DFT results

compound, case, method, remark, ¹⁷O C_Q [MHz]
low-density a-InGaZnO4 model with ρ = 4.75 g·cm⁻³, "O atom (bonded to 1 In, 1 Ga and 2 Zn; 3.48 Å from the defect) at an O vacancy (charge +2; the missing O was bonded to 2 Ga and 1 Zn; nearest metals Ga at 2.5 Å, Ga at 2.9 Å, Zn at 3.0 Å, Ga at 3.6 Å and In at 3.8 Å)", LAK on r²SCAN geometries, such values missed their lab check; a learned potential made the glass, 3.24